Calculated properties

[r2SCAN meta-GGA] amorphous InGaZnO4 of low density (5.24 g/cm³), Ga atom (with a share of the trapped electrons; neighbours O at 1.90, 1.91 and 2.06 Å; nearest metal Zn at 2.42 Å; 3.3 Å from the defect) at interstitial H (charge -1; as a hydroxyl; nearest metals Ga at 2.5 Å, Ga at 2.7 Å, In at 2.7 Å, Ga at 3.3 Å and Zn at 3.3 Å) (remark: a learned potential made the glass; metals trap two of the electrons, and in HSE06 such forms are almost never as stable as charge +1; includes a lasting rearrangement of the glass): Δn_s in the atomic sphere relative to the same atom without the defect = 0.14